Formula	Space group	System	Functional	Magnetic moment per atom [μB/atom]
CaFeOTe	#11	-2% biaxial strain in the (001) plane	DFT-HSE06	0.00
CuGeF6	#163	-	r²SCANh	0.12